Within r²SCAN+rVV10, the reaction Cl(g) + H* → HCl(g) (abstraction by a radical) at a surface C atom on H-covered diamond(110) (1.07 nm² cell) (remark: this method missed its lab check on barriers; no saddle was found; the surface has already gained unpaired spins) is found to have an activation barrier (from the adsorbed state) of 0.87 eV. Within a mean-field microkinetic model on r²SCAN+rVV10//rev-vdW-DF2 (worse than guessing on published processes), thermal ALD of Cu on Cu(111) from [CuI]3, then NH3, then H2 (doses: 10 Pa for 2 s then 100 Pa for 10 s then 100 Pa for 10 s, with 5 s purges) (remark: this model missed its lab check; growth may be false or begin too cold, as the functionals may put it too far downhill; no growth of Cu) is found to have a net Cu growth per cycle (100 °C) of 0.00 atoms/nm², a net Cu growth per cycle (200 °C) of 0.00 atoms/nm² and a net Cu growth per cycle (300 °C) of 0.095 atoms/nm². Within harmonic transition-state theory on RPBE//rev-vdW-DF2, the elementary step Al(CH3)2Cl* → Al(CH3)2* + Cl* on the EtCp-precovered (2.5 per nm²) Al-terminated RuAl(100) surface (lateral cell area: 1.61 nm²) (remark: the saddle has no imaginary mode on a rigid slab; the layer rearranges into a higher form than its reference, and a lower one may exist; the search may have missed a lower arrangement of the layer; may be too fast, as any rise to the separated fragments isn't counted; the reactant is unbound in this method, so this means little) is found to have a log10 of the forward rate constant in s⁻¹ (200 °C) of 13.0, a log10 of the forward rate constant in s⁻¹ (300 °C) of 13.1 and a log10 of the forward rate constant in s⁻¹ (400 °C) of 13.1. the Al(CH3)3* → Al(CH3)2* + CH3* step on a mixed Al/Rh-terminated RhAl(110) slab carrying 11.9 co-adsorbed F per nm² (lateral cell area: 1.01 nm²) was studied in rev-vdW-DF2 (remark: the layer has a lower arrangement that the search missed; the saddle has no imaginary mode on a rigid slab; the surface itself rearranges; counts from the reactant's rearranged layer; may include a further rebuilding of the surface), where its Al-C distance in the transition state (breaking bond) equals 3.02 Å, its net Bader charge on the adsorbate in the transition state equals 1.08 e and its zero-point correction to the forward barrier equals -0.01 eV. Within HSE06 on r²SCAN geometries, a Ga atom (bonded to 5 O; 4.00 Å from the defect) at an O vacancy (charge 0; the missing O was bonded to 1 In, 1 Ga and 1 Zn; nearest metals Zn at 2.1 Å, In at 2.3 Å, Ga at 2.5 Å, Ga at 2.6 Å and Zn at 3.2 Å) in In-Ga-Zn oxide (amorphous, 3:2:1 metal atomic ratio) (remark: such values missed their lab check; a learned potential made the glass; the sign means little, as η is near 1) is found to have a quadrupole coupling C_Q of ⁷¹Ga of -15.6 MHz. Within rev-vdW-DF2, SiH3SiHSiH3 on Me-amd-precovered Ni/Si-terminated NiSi(111) (1.9 Me-amd/nm²) (1.54 nm² cell, Me-amd: N,N'-dimethylacetamidinate) (remark: the layer rearranges into a higher form than its reference, and a lower one may exist; the search may have missed a lower arrangement of the layer) is found to have a net Bader charge on the adsorbate of -0.25 e, a work function change on adsorption of 0.02 eV and a highest harmonic wavenumber of the adsorbate of 2137 cm-1. Within harmonic transition-state theory on r²SCAN+rVV10//rev-vdW-DF2, on-surface decomposition of Al(CH3CH(CH2)CH3)3I* to Al(CH3CH(CH2)CH3)2I* and CH3CH(CH2)CH3* on the Al-terminated D023 ZrAl3(110) slab (remark: the same calculation in rev-vdW-DF2 missed its lab check on barriers; an earlier saddle may be higher; the saddle is mainly another motion than the bond's breaking) is found to have a log10 of the backward rate constant in s⁻¹ (300 °C, per site at unit coverages) of 0.4. Zr replacing Si near the interface of (100)-oriented orthorhombic Hf0.5Zr0.5O2 on amorphous SiO2 (site in the amorphous SiO2 film, 1.1 Å off interface 1, CN = 4 (O)) was studied in TASK (remark: one site in one model; involves a charge at which the stack's own anions bond to each other; the same calculation in HSE06 missed its lab check), where its transition level above valence band of orthorhombic Hf0.5Zr0.5O2 (+2/0) equals 0.50 eV. Within r²SCAN+rVV10, a surface Ti atom (bonded to 8 Si, and to Cl of the adsorbate; 0.1 Å above the adsorbate-free surface's top heavy atom; one of 2 alike) beside reacted MoCl5 (split into Cl3Mo (on Si and Ti) and 2 × Cl (on Ti)) on clean (001) face of TiSi2 in the C54 structure (surface concentration Γ = 0.64 nm⁻²) (remark: the thin slab distorts; the surface is metastable, as it has a lower form; may be in another magnetic state; other products may be lower) is found to have a shortest bond length Ti-Si of 2.59 Å, a longest bond length Ti-Si of 2.83 Å and a bond length Ti-Cl (to the adsorbate) of 2.25 Å. The band of the C-O stretch of CO bonded to Mo (the highest in wavenumber of 3 such; one mode per cell) at the reacting site after the step Mo(CO)6 → Mo(CO)5* + CO* on W(110) with no preadsorbed species (A_cell = 1.1 nm²) was studied in r²SCAN+rVV10 (remark: not checked against measurements; the product may have lower forms), where its infrared intensity (per cell, field normal to the surface) equals 630 km/mol. Within PBEsol ΔSCF on r²SCAN+rVV10 geometries, a Ti atom (in I2Ti; bonded to 2 I, and to 2 O of the surface) of the adsorbed product of the step O-H* + O-TiI3* → (O)2TiI2* + HI (earlier: TiI4 binds at O-H and loses I as HI) on amorphous SiO2 surface at a coverage of 4.1 OH per nm² (surface concentration Γ = 0.69 nm⁻²) (remark: its lab check passed, but had no case like this; one small patch, and a learned potential made the glass; the surface is metastable, as it has a lower form; its calibration, in a metal, may not carry over; the product may have lower forms; less sure for a transition metal in a compound) is found to have a core-level Ti 2p3/2 binding energy (from the vacuum level of the adsorbate-free surface, calibrated to one measured line) of 462.97 eV. gaseous SbH2(OSiMe3) (name: dihydrido(trimethylsiloxo)antimony) was studied in binary-encounter-Bethe (BEB) theory on G0W0 levels//ωB97X-D3(BJ) (remark: not checked against measurements), where its total electron-impact ionization cross section at 10 eV equals 0.0517 Å², its total electron-impact ionization cross section at 12 eV equals 0.818 Å², its total electron-impact ionization cross section at 15 eV equals 3.08 Å², its total electron-impact ionization cross section at 20 eV equals 7.93 Å², its total electron-impact ionization cross section at 30 eV equals 14.5 Å² and its total electron-impact ionization cross section at 50 eV equals 19.3 Å². An O atom (bonded to 3 Ga at 1.81 to 2.11 Å) in amorphous indium gallium oxide with an atomic In:Ga ratio of 1:5 (defect-free quenched configuration #6) was studied in r2SCAN (remark: such values missed their lab check; a learned potential made the glass), where its quadrupole coupling C_Q of ¹⁷O equals 4.44 MHz and its field-gradient asymmetry η equals 0.74. The ligand transfer F* + HBr → Br* + HF, which hands Br to a top Li atom (originally bonded to 5 F) on (100) surface of LiF (A = 1.18 nm² per surface cell) was studied in transition-state theory on ωB97M-V//r²SCAN+rVV10 (remark: r2SCAN+rVV10 missed its lab check on barriers; a lower path may exist; the saddle may be that of another motion), where its log10 of the rate of crossing the barrier in s⁻¹ (from the gas at 1 Torr, per free site, 150 °C) equals -4.7, its log10 of the rate of crossing the barrier in s⁻¹ (from the gas at 1 Torr, per free site, 250 °C) equals -3.2, its log10 of the rate of crossing the barrier in s⁻¹ (from the gas at 1 Torr, per free site, 350 °C) equals -2.2, its log10 of the rate constant of crossing the barrier in s⁻¹ (from the adsorbed state, 150 °C) equals 3.1, its log10 of the rate constant of crossing the barrier in s⁻¹ (from the adsorbed state, 250 °C) equals 4.9 and its log10 of the rate constant of crossing the barrier in s⁻¹ (from the adsorbed state, 350 °C) equals 6.2. Within RPBE//rev-vdW-DF2, the fragmentation of cyclo[CH(SiI3)CHCHCHCH] into cyclopentadienyl and SiI3 (all species adsorbed) on the Si-terminated (10-11) plane of MoSi2 in its hexagonal phase (remark: not checked against measurements; the surface itself rearranges; an adsorbate has partly split) is found to have a reaction energy (each species adsorbed separately) of 0.09 eV. the Ag_Al substitutional defect at the (112) symmetric [1-10]-tilt grain boundary in θ-CuAl2 (0.83 nm² per solute atom) was studied in RPBE (remark: not checked against measurements; the fracture surfaces are metastable), where its Rice-Wang change in the work of separation per solute atom (negative if embrittling) (solute left where the cleavage finds it) equals 0.15 eV.